Simulation summary

* HfTiGe₄ [Amm2]: r²SCAN maximum distance from Ti to its first-shell neighbors 3.014 Å
* Ti₂VMoN₂ [Imm2]: r²SCAN maximum distance from Ti to its first-shell neighbors 2.123 Å
* Zr₃Ti₃Te₄ [Amm2]: r2SCAN+D3(BJ) maximum distance from Ti to its first-shell neighbors 3.610 Å
* Ti₄MoWC₄ [Pm], +1.5% (001) biaxial strain: r²SCAN maximum distance from Ti to its first-shell neighbors 2.204 Å, lattice strain Δd/d0 of the (001) planes -0.924 %
* TiMoReS₆ [Cm], under 1.5 GPa: r2SCAN+D3(BJ) maximum distance from Ti to its first-shell neighbors 2.438 Å, change in cell volume -3.028 %
* HfTiTe₄ [P2/m], under 3 GPa: r2SCAN+D3(BJ) maximum distance from Ti to its first-shell neighbors 2.771 Å, change in cell volume -7.723 %
* Ti₅Te [Cmmm], under 16 GPa: GGA-PBEsol maximum distance from Ti to its first-shell neighbors 3.031 Å, change in cell volume -10.62 %
* Ti₅VNiPd [Pmm2], +3% (100) biaxial strain: r²SCAN maximum distance from Ti to its first-shell neighbors 3.123 Å, lattice strain Δd/d0 of the (100) planes -2.503 %
* Ti3MoIr2 [Cmmm], -1% biaxial strain in the (001) plane: r²SCAN maximum distance from Ti to its first-shell neighbors 2.698 Å, lattice strain Δd/d0 of the (001) planes 1.133 %
* Ti₄N₃ [Cmmm], -1.5% [010] uniaxial strain: r²SCAN maximum distance from Ti to its first-shell neighbors 2.124 Å, mean transverse normal strain 0.507 %
* Ti₂VSi₃ [Amm2], +0.8% (100) biaxial strain: r²SCAN maximum distance from Ti to its first-shell neighbors 2.941 Å, lattice strain Δd/d0 of the (100) planes -0.799 %
* TiRh₅ [Cmmm]: r²SCAN maximum distance from Ti to its first-shell neighbors 2.709 Å
* TiSe₂ [Pbcn], -1.6% (001) biaxial strain: r²SCAN maximum distance from Ti to its first-shell neighbors 2.667 Å, lattice strain Δd/d0 of the (001) planes 0.867 %
* TiNiGe [Pnma], -1.5% (001) biaxial strain: r²SCAN maximum distance from Ti to its first-shell neighbors 2.971 Å, lattice strain Δd/d0 of the (001) planes 1.161 %
* Ti2Cr [Cmcm], +1.2% uniaxial strain along [010]: r²SCAN maximum distance from Ti to its first-shell neighbors 3.059 Å, mean transverse normal strain -0.396 %
* Ti₂MoAlN₂ [Imm2], under 8 GPa: r²SCAN maximum distance from Ti to its first-shell neighbors 2.063 Å, change in cell volume -3.926 %
* B19 TiPt [Pmma], +1.5% [001] uniaxial strain: r²SCAN maximum distance from Ti to its first-shell neighbors 3.010 Å, mean transverse normal strain -0.390 %
* C54 TiSi₂, +1% (010) biaxial strain: r²SCAN maximum distance from Ti to its first-shell neighbors 2.775 Å, lattice strain Δd/d0 of the (010) planes -0.128 %
* HfTiSe₄ [P2/m], +2% (100) biaxial strain: r2SCAN+D3(BJ) maximum distance from Ti to its first-shell neighbors 2.589 Å, lattice strain Δd/d0 of the (100) planes -1.061 %
* TiNb₂Al₉ [Fmmm]: r²SCAN maximum distance from Ti to its first-shell neighbors 2.874 Å
* Ti3MoSi2 [Fmm2], -1% uniaxial strain along [010]: r²SCAN maximum distance from Ti to its first-shell neighbors 3.305 Å, mean transverse normal strain 0.244 %
* TiAu₅ [Cmmm], under 5 GPa: r²SCAN maximum distance from Ti to its first-shell neighbors 2.888 Å, change in cell volume -3.032 %
* MgScTiCSn [Pmmm], +1.5% [010] uniaxial strain: r²SCAN maximum distance from Ti to its first-shell neighbors 2.133 Å, mean transverse normal strain -0.235 %
* Sc3Zr2TiCo6 [Cmmm], -1.2% biaxial strain in the (001) plane: r²SCAN (remark: doubtful) maximum distance from Ti to its first-shell neighbors 2.657 Å, lattice strain Δd/d0 of the (001) planes 0.743 %